Crystal, Method, Minimum adatom–O distance in the ground-state adsorption geometry [angstrom], "Adatom z coordinate at its ground-state site, with the clean surface's topmost atom at z = 0 [angstrom]", Bader charge at the lowest-energy site [e], "Adatom local spin magnetic moment, magnitude, by Hirshfeld analysis at the energetically most favourable site [μB]"
isolated Pb atom adsorbed on the clean α-Al2O3(0001) surface, r²SCAN+rVV10, 2.36, 1.88, 0.49, 0.04